Computed values

Calculations on Si self-diffusion along the Σ5 (001) twist grain boundary in diamond-cubic Si (with charge 0) with r2SCAN meta-GGA (remark: not checked against measurements) yield a migration barrier of the Si vacancy (along [310]) of 1.89 eV, a migration barrier of the Si vacancy (along [-130]) of 1.89 eV, a migration barrier of the Si self-interstitial (along [310]) of 1.00 eV and a migration barrier of the Si self-interstitial (along [-130]) of 1.21 eV.